AlGaNAs in P3m1
functional: PBE
calculated band gap: 0.00 eV

TaNbSeSTe₂ in P3m1, SL with (m, n) = (2, 2)
functional: rev-vdW-DF2
calculated band gap: 0.00 eV